Q: What does r2SCAN with semicore states give for an O atom (bonded to 1 In and 3 Zn at 1.95 to 2.22 Å) in amorphous In-Zn oxide (In:Zn = 1:2) (defect-free, quenched sample 1) (remark: such values missed their lab check; a learned potential made the glass)?
A: The ¹⁷O C_Q is 2.09 MHz.

Q: What does HSE06 on r2SCAN geometries give for an O atom (bonded to 2 Ga and 2 Zn; 3.50 Å from the defect) at interstitial H (charge -1; as H on metal; nearest metals Zn at 1.6 Å, Zn at 1.8 Å, Ga at 3.0 Å, Zn at 3.4 Å and Zn at 3.4 Å) in amorphous InGaZnO₄ generated with a cooling rate of 3 K/ps (remark: such values missed their lab check; a learned potential made the glass; usually not the lowest form at this charge; includes a lasting rearrangement of the glass; the sign means little, as η is near 1)?
A: The ¹⁷O C_Q is 3.28 MHz.

Q: What does HSE06 on r2SCAN geometries give for an O atom (bonded to 3 In and 1 Zn; 3.56 Å from the defect) (the lower in coupling of 2 such) at an O vacancy (charge +2; the missing O was bonded to 3 In; nearest metals In at 2.4 Å, In at 2.6 Å, In at 2.9 Å, In at 2.9 Å and Zn at 3.2 Å) in amorphous In-Ga-Zn-O (In:Ga:Zn = 10:1:1) (remark: such values missed their lab check; a learned potential made the glass)?
A: The ¹⁷O C_Q is -1.71 MHz.

Task: estimate the r2SCAN result for an O atom (bonded to 2 Ga and 2 Zn; 3.73 Å from the defect) at interstitial H (charge -1; as a hydroxyl; nearest metals Zn at 2.5 Å, Zn at 2.6 Å, Ga at 2.9 Å, In at 3.4 Å and Ga at 3.5 Å) in amorphous In-Ga-Zn oxide (In:Ga:Zn = 1:1:2) (remark: such values missed their lab check; a learned potential made the glass; metals trap two of the electrons, and in HSE06 such forms are almost never as stable as charge +1).
Answer: ¹⁷O C_Q -1.90 MHz and electric field gradient asymmetry parameter 0.34

Q: What does r2SCAN with semicore states give for an O atom (bonded to 1 In, 1 Ga and 1 Zn at 1.80 to 2.14 Å) in amorphous In-Ga-Zn-O (In:Ga:Zn = 4:2:3) (defect-free quenched configuration #1) (remark: such values missed their lab check; a learned potential made the glass)?
A: The ¹⁷O C_Q is -3.41 MHz.

Q: What does LAK on r2SCAN geometries give for an O atom (bonded to 2 In and 2 Zn at 1.99 to 2.19 Å) in amorphous In-Ga-Zn-O (In:Ga:Zn = 3:1:1) (defect-free quenched configuration #4) (remark: such values missed their lab check; a learned potential made the glass)?
A: The ¹⁷O C_Q is 1.94 MHz.

Q: What does LAK on r2SCAN geometries give for an O atom (bonded to 3 Ga at 1.90 to 1.95 Å) in Ga₂O₃ with an amorphous structure (defect-free quenched configuration #3) (remark: such values missed their lab check; a learned potential made the glass)?
A: The ¹⁷O C_Q is 5.41 MHz.

Task: estimate the r2SCAN result for an O atom (bonded to 4 In at 2.16 to 2.32 Å) in a-In-Ga-O (cation ratio In:Ga = 1:1) (defect-free quenched configuration #4) (remark: such values missed their lab check; a learned potential made the glass).
Answer: ¹⁷O C_Q -1.97 MHz and electric field gradient asymmetry parameter 0.61